Simulation summary

At the PBE0-D3(BJ)/SMD//B3LYP-D4 level, aqueous-phase scission of the tantalum–oxygen bond in TaO(OH)2-OTaO(OH)2 (a molecular model for Ta2O5) by the F⁻ ion (1 further explicit water, etchant at 1 mol/L, a path on which the metal first binds the new group) (remark: this method missed its lab check; includes the metal's uptake of water; the metal may hold too few waters; with so few waters the separated reactants lie too high, so the etchant seems too reactive; forms with a further bridge, which can be much lower, were left out) shows a complexation free energy at 25 °C (reactant complex minus separated reactants) of -42.4 kJ/mol, a Gibbs free energy of the intermediate (bond intact, new non-water ligand on the metal) relative to the separated reactants at 25 °C of -91.6 kJ/mol, a G(TS2) − G(separated reactants) for the Ta–O bond-breaking step at 25 °C of -48.5 kJ/mol and a G(product complex) − G(separated reactants) at 25 °C of -55.5 kJ/mol.

At the transition-state theory on rev-vdW-DF2//r2SCAN+rVV10 level, the etch step (*Si)2(*SiH)Si• + IF5(g) → (*Si)2(*SiH)SiF + IF4(g) (the dangling bond taking F from IF5) on hydrogen-passivated Si(100)-2×1 surface with one hydrogen atom on each dimer atom (1.18 nm² cell) (remark: r2SCAN+rVV10 missed its lab check on barriers; semilocal DFT tends to lower or remove radicals' barriers) shows a log10 of the elementary-step rate per free surface site in s⁻¹ from the gas at p = 1 Torr and T = 600 °C of 4.4.

According to rev-vdW-DF2, the reaction SiH2Cl2* → SiH2Cl* + Cl* on Ni/Si-terminated NiSi(111) precovered with 6.9 Cl per nm² (1.16 nm² cell) (remark: not checked against measurements; the layer rearranges into a higher form than its reference, and a lower one may exist) has an energy change of the surface reaction, each species adsorbed on its own of 0.09 eV.

According to DFT-LDA, the tetragonal polymorph of ZrO2 (P42/nmc) with 12.5% of its cation sites taken by Sc and 6.25% by W (stress-free, one quasi-random Zr26Sc4W2O64 cell) (remark: not checked against measurements) has a smallest of the three pseudocubic lattice parameters of 5.020 Å, a middle pseudocubic lattice parameter of 5.041 Å and a longest pseudocubic lattice parameter of 5.110 Å.